Calculated properties

* ScV<sub>2</sub>Ga<sub>4</sub> (space group I4/mmm, tetragonal): DFT (r2SCAN) bulk modulus 132 GPa
* GeIBr<sub>2</sub> (space group C2/m, monoclinic), at p = 3 GPa: evGW0@r2SCAN calculated band gap 4.20 eV
* Ta<sub>5</sub>WMo<sub>6</sub> (space group Immm, orthorhombic): DFT (PBEsol) (remark: without LO-TO splitting) top optical phonon 250 cm⁻¹
* Sn<sub>2</sub>Ge<sub>2</sub>SSe<sub>3</sub> (space group I4/mmm, tetragonal): DFT (PBEsol) energy of formation -0.31 eV per atom
* MoRh<sub>3</sub>Al<sub>2</sub> (space group P4/mmm, tetragonal), -1.5% [001] uniaxial strain: DFT (r2SCAN) volume 13.5 Å³ per atom
* K<sub>2</sub>Au<sub>2</sub>ZrTe<sub>4</sub> (space group P2, monoclinic), ordered, space group C222, 50% unlike pairs: PET-MAD-S 1.6 (machine-learned potential) volume 32.6 Å³ per atom
* ZrTeSe<sub>4</sub> (space group C2/m, monoclinic), +3% (100) biaxial strain: rev-vdW-DF2 energy relative to the unstrained cell 14.95 meV/atom, mean in-plane stress, positive in tension 2.913 GPa
* As<sub>10</sub>Te<sub>3</sub> (space group R-3m, rhombohedral): SG4 density of states within about 0.4 eV of the Fermi level 0.183 states/eV per atom
* BaBiN<sub>3</sub> (space group Pm-3m, cubic): HSE12 calculated band gap 0.00 eV
* C<sub>6</sub>H<sub>7</sub>IO<sub>3</sub> (space group P1, triclinic): HSE06+D3 calculated smallest direct gap 5.406 eV
* Ti<sub>2</sub>Ni<sub>2</sub>In (space group P4/mbm, tetragonal): DFT (LDA) density of states within about 0.2 eV of the Fermi level 0.699 states/eV per atom
* In<sub>3</sub>Ga<sub>5</sub>As<sub>7</sub>Sb (space group Pm, monoclinic): PET-OMat-S (machine-learned potential) shear modulus (Hill average) 27.76 GPa, Young's modulus (Hill average) 70.33 GPa, Poisson's ratio (Hill average) 0.267, Vickers hardness (empirical estimate) 4.191 GPa, longitudinal speed of sound in a polycrystal 4.103 km/s, transverse speed of sound in a polycrystal 2.313 km/s